Computed values

hybrid DFT (HSE06) run on Co4Ga6NiPt in I4/mmm, at 10 GPa finished: DOS near E_F (about ±0.4 eV) = 0.194 states/eV per atom
DFT (PBEsol) run on MgAgZn4Al6 in C2/m finished: DOS near E_F (about ±0.4 eV) = 0.320 states/eV per atom, Hill shear modulus = 18.83 GPa, Young's modulus (Voigt–Reuss–Hill average) = 52.45 GPa, highest phonon frequency at q = 0 for the cell used in the calculation = 343.3 cm^-1, energy relative to the composition-weighted average of MgZn2Al3 and AgZn2Al3 in their Cmmm forms = 0.471 meV atom⁻¹, Voigt-Reuss-Hill Poisson ratio ν_VRH = 0.393